Compound & Space group & Case & Method & Mean outward relaxation of the nearest neighbours around the defect [Å] & Largest displacement magnitude among host-lattice atoms [Å] \\
\hline
titanium nickel aluminum antimonide Ti2Ni2AlSb & No. 160 & neutral v_Al defect, 24-atom cell & PBEsol & 0.051 & 0.057 \\
As2In3N & No. 156 & neutral v_In defect (next to 4 As), 24-atom cell & LDA & -0.479 & 0.507 \\
potassium tantalum oxide K3TaO8 & No. 121 & neutral v_K defect (4-fold site), 24-atom cell & r2SCAN & 0.014 & 0.103 \\
indium aluminum antimonide In5AlSb6 & No. 6 & neutral v_Sb defect (site 3 of 6), 24-atom cell & LDA & -0.290 & 0.976 \\
Al2PAs & R3m & neutral P-on-Al antisite (next to 3 As and 1 P), 64-atom cell & PBE & 0.058 & 0.121 \\
CdTe (cadmium telluride) & No. 156 & neutral Cd_Te defect, 36-atom cell & PBEsol & 0.037 & 0.173 \\
ordered GaP0.2As0.8 & No. 8 & neutral v_Ga defect (site 4 of 5), 30-atom cell & PBEsol & -0.275 & 0.303 \\
FeCo2PtNi4 intermetallic & No. 115 & neutral Pt_Fe defect, 32-atom cell & PBEsol & 0.044 & 0.059 \\
platinum silicide Pt2Si3 & No. 194 & neutral Pt_Si defect (4-fold site), 30-atom cell & PBE & 0.376 & 0.499 \\
AlBN2 & No. 8 & neutral v_Al defect (5-fold site), under -0.5% of biaxial strain in the (001) plane (on the ordered crystal's own axes), 32-atom cell & PBE & 0.009 & 0.550 \\
orthorhombic Ca2Si & Pnma & neutral Ca vacancy (3-fold site), 24-atom cell & r2SCAN & 0.169 & 0.271 \\
ordered InAs0.5Sb0.5 & No. 156 & neutral v_Sb defect, under +1% of biaxial strain in the (0001) plane, 36-atom cell & PBE & -0.242 & 0.598 \\